Compound & Space group & System & Functional & Remark & m$_e$* [m_e] \\
\hline
W$_2$Mo$_2$Se$_3$Te$_5$ & P3m1 & +1% axial strain in the [0001] direction & DFT (LDA) & doubtful & 0.46 \\
SnSe & - & sheet, -1% biaxial strain in its plane & GLLB-SC & doubtful & 0.12 \\